HSE06@PBE gives the (11-20) surface of Ge3Si [R3m] (11.8 Å film, hydrogen-capped) a computed energy gap of 1.5 eV. DFT (LDA) predicts that the (001) surface of SiGe [C2/c] (4.8 Å film, hydrogen-capped) has an IP of 4.9 eV. DFT (LDA) gives a two-dimensional structure of monoclinic Mo<sub>2</sub>SSe<sub>3</sub> [C2/m, No. 12] (2 monolayers) a CBM depth below vacuum of 4.1 eV. DFT (LDA) predicts that the (0001) facet of β-Si<sub>3</sub>N<sub>4</sub> [P6<sub>3</sub>/m, No. 176] (7.3 Å thin film) has an IP of 6.1 eV.